Simulation summary

BaSrHfSnO6 (R-3m), superlattice period 2 + 2 / SevenNet-0 (machine-learned potential) / bulk modulus B: 149 GPa
NbSiC2 (P63mc) / PET-OMAD-S (machine-learned potential) / E_form: 0.12 eV atom⁻¹
TaMoW6 (R-3m), superlattice period 1 + 1 / EAM (force field) / Hill shear modulus: 140.5 GPa / Young's modulus E in the Hill approximation: 362.4 GPa / elastic tensor component C11: 476.3 GPa / elastic tensor component C12: 194.8 GPa / elastic tensor component C13: 190.3 GPa / elastic tensor component C33: 479.4 GPa
LaScTa2O8 (I-4) / SevenNet-l3i5 (machine-learned potential) / elastic tensor component C11: 172.3 GPa / elastic tensor component C12: 159.8 GPa / elastic tensor component C13: 83.13 GPa / elastic tensor component C33: 169.2 GPa / elastic tensor component C44: 11.98 GPa / Γ-point frequency of the computational cell's topmost phonon branch: 787.2 cm⁻¹